Calculated properties

Calculations on InGaAl2N4 [I-42m, No. 121] (-2.4% isotropic strain within the (001) plane) with r²SCAN yield a ΔE vs. the undeformed cell of 11.33 meV/atom and a half-trace of the in-plane stress tensor (compression negative) of -6.447 GPa.

With PET-OMat-S (machine-learned potential), we obtain for LaAuSn [P63mc, No. 186] (+2% biaxial (0001) strain at constant perpendicular cell length) a ΔE vs. the undeformed cell of 11.77 meV/atom and a half-trace of the in-plane stress tensor (compression negative) of 3.367 GPa.

Calculations on rock-salt GaN (+1.5% isotropic strain within the (110) plane) with r2SCAN+D4 yield a ΔE vs. the undeformed cell of 7.286 meV/atom and a half-trace of the in-plane stress tensor (compression negative) of 8.123 GPa.

With GFN1-xTB (tight binding), we obtain for In2Ga2N3As [Pmm2] (+1.2% biaxial strain in the (010) plane) a ΔE vs. the undeformed cell of 2.042 meV/atom and a half-trace of the in-plane stress tensor (compression negative) of 1.606 GPa.

Calculations on Ag2ZnGeTe4 [I-4, No. 82] (under +2.4% shear between [100] and [001]) with r²SCAN yield a ΔE vs. the undeformed cell of 1.279 meV/atom and a τ_shear of 0.565 GPa.

Calculations on ordered SnS1.5Te0.5 [P-3m1, No. 164] (+1% isotropic strain within the (0001) plane) with r2SCAN+D3(BJ) yield a ΔE vs. the undeformed cell of 2.098 meV/atom and a half-trace of the in-plane stress tensor (compression negative) of 1.288 GPa.

With vdW-DF, we obtain for Hf2GeS4Se2 [Cm, No. 8] (-1.5% [010] uniaxial strain, lateral dimensions fixed) a ΔE vs. the undeformed cell of 2.124 meV/atom and a uniaxial stress σ (positive in tension) of -1.809 GPa.

With PBEsol, we obtain for CaPdF6 [Fm-3m, No. 225] (+3% biaxial (111) strain at constant perpendicular cell length) a ΔE vs. the undeformed cell of 11.28 meV/atom and a half-trace of the in-plane stress tensor (compression negative) of 3.175 GPa.

With PET-OMAD-S (machine-learned potential), we obtain for Hf2TiN2 [R-3m, No. 166] (under +3.38% shear between [0001] and [1-100]) a ΔE vs. the undeformed cell of 5.458 meV/atom and a τ_shear of 3.530 GPa.

With PET-MAD-S 1.6 (machine-learned potential), we obtain for BaTa2As2O11 [R-3m, No. 166] (+2.4% biaxial (11-20) strain at constant perpendicular cell length) a ΔE vs. the undeformed cell of 9.705 meV/atom and a half-trace of the in-plane stress tensor (compression negative) of 3.897 GPa.

With optB88-vdW, we obtain for rock-salt InSe [Fm-3m] (+2.25% biaxial strain in the (001) plane) (remark: doubtful: the k-mesh, or the interpolation on it, may be too coarse) a ΔE vs. the undeformed cell of 5.569 meV/atom and a half-trace of the in-plane stress tensor (compression negative) of 1.237 GPa.

With PET-OMat-S (machine-learned potential), we obtain for zinc-blende GaSb (+0.8% isotropic strain within the (111) plane) a ΔE vs. the undeformed cell of 1.261 meV/atom and a half-trace of the in-plane stress tensor (compression negative) of 0.824 GPa.

With MACE-MPA-0 (machine-learned potential), we obtain for LaLuCu2O2Se2 [P4mm, No. 99] (+2% isotropic strain within the (100) plane) a ΔE vs. the undeformed cell of 5.520 meV/atom and a half-trace of the in-plane stress tensor (compression negative) of 2.490 GPa.

Calculations on Ga4PAsSb2 [Pmm2, No. 25] (uniaxial [010] strain of +1.5%) with SevenNet-0+D3(BJ) (machine-learned potential) yield a ΔE vs. the undeformed cell of 0.907 meV/atom and a uniaxial stress σ (positive in tension) of 0.776 GPa.

Calculations on alpha-Bi2O3 (+1.6% biaxial (001) strain at constant perpendicular cell length) with PBEsol yield a ΔE vs. the undeformed cell of 3.602 meV/atom and a half-trace of the in-plane stress tensor (compression negative) of 2.076 GPa.

Calculations on Ag2ZrCl6 [R-3, No. 148] (+2% isotropic strain within the (0001) plane) with r2SCAN+D3(BJ) yield a ΔE vs. the undeformed cell of 2.172 meV/atom and a half-trace of the in-plane stress tensor (compression negative) of 0.688 GPa.

Calculations on Na2Bi2O2SSe [P4mm] (+1.5% uniaxial strain along [001], other dimensions held) with PET-OMAD-S+D3(BJ) (machine-learned potential) yield a ΔE vs. the undeformed cell of 1.175 meV/atom and a uniaxial stress σ (positive in tension) of 1.380 GPa.

Calculations on Mg2NF [I41/amd, No. 141] (-1% isotropic strain within the (110) plane) with PET-OMat-S (machine-learned potential) yield a ΔE vs. the undeformed cell of 1.637 meV/atom and a half-trace of the in-plane stress tensor (compression negative) of -2.360 GPa.

With r²SCAN, we obtain for ZrAuAl [F-43m] (+1% biaxial strain in the (001) plane) a ΔE vs. the undeformed cell of 2.491 meV/atom and a half-trace of the in-plane stress tensor (compression negative) of 1.915 GPa.

Calculations on SbAsN6 [R3, No. 146] (uniaxial [11-20] strain of +1%) with r²SCAN yield a ΔE vs. the undeformed cell of 0.287 meV/atom and a uniaxial stress σ (positive in tension) of 0.815 GPa.

With MACE-MPA-0 (machine-learned potential), we obtain for La2PdZnAs2O2 [P-4m2] (+2.4% biaxial strain in the (110) plane) a ΔE vs. the undeformed cell of 8.565 meV/atom and a half-trace of the in-plane stress tensor (compression negative) of 2.988 GPa.

With r2SCAN+D3(BJ)-ATM, we obtain for Mg2H2O3 [P-3m1] (-3% uniaxial strain along [11-20]) a ΔE vs. the undeformed cell of 5.090 meV/atom and a uniaxial stress σ (positive in tension) of -6.642 GPa.

With r²SCAN, we obtain for BaCN2 [R-3m, No. 166] (+0.5% isotropic strain within the (0001) plane) a ΔE vs. the undeformed cell of 0.117 meV/atom and a half-trace of the in-plane stress tensor (compression negative) of 0.352 GPa.

Calculations on CaPd2AsP3 [Imm2, No. 44] (+2.4% biaxial (001) strain at constant perpendicular cell length) with BEEF-vdW yield a ΔE vs. the undeformed cell of 13.12 meV/atom and a half-trace of the in-plane stress tensor (compression negative) of 4.037 GPa.

With r2SCAN+D3(BJ)-ATM, we obtain for 2H-ScCuO2 [P63/mmc, No. 194] (-3% [1-100] uniaxial strain, lateral dimensions fixed) a ΔE vs. the undeformed cell of 8.387 meV/atom and a uniaxial stress σ (positive in tension) of -7.233 GPa.

With r2SCAN+D3(BJ), we obtain for As4Se3Te3 [Cm] (-3% biaxial strain in the (100) plane, other dimensions held) a ΔE vs. the undeformed cell of 18.88 meV/atom and a half-trace of the in-plane stress tensor (compression negative) of -4.267 GPa.

With PBEsol, we obtain for Na2GeMoN4 [I-4, No. 82] (uniaxial [001] strain of +1.6%) a ΔE vs. the undeformed cell of 0.607 meV/atom and a uniaxial stress σ (positive in tension) of 0.872 GPa.

Calculations on ZrRuTe [F-43m, No. 216] (+2.4% [111] uniaxial strain, lateral dimensions fixed) with r²SCAN yield a ΔE vs. the undeformed cell of 8.097 meV/atom and a uniaxial stress σ (positive in tension) of 5.204 GPa.

Calculations on SrMg2Ti2O7 [Imm2] (-1% uniaxial strain along [100]) with PBEsol yield a ΔE vs. the undeformed cell of 0.786 meV/atom and a uniaxial stress σ (positive in tension) of -2.269 GPa.

Calculations on ZrMo2O8 [C2/m, No. 12] (under +1.12% shear between [100] and [010]) with r2SCAN+D3(BJ) yield a ΔE vs. the undeformed cell of 0.236 meV/atom and a τ_shear of 0.464 GPa.

Calculations on InTe [R3m, No. 160] (-1.5% isotropic strain within the (0001) plane) with PET-MAD-S 1.6+D3(BJ) (machine-learned potential) yield a ΔE vs. the undeformed cell of 3.493 meV/atom and a half-trace of the in-plane stress tensor (compression negative) of -1.089 GPa.

With PBEsol+D3, we obtain for Bi2O2Se [I4/mmm, No. 139] (+1.5% isotropic strain within the (110) plane) a ΔE vs. the undeformed cell of 4.230 meV/atom and a half-trace of the in-plane stress tensor (compression negative) of 2.381 GPa.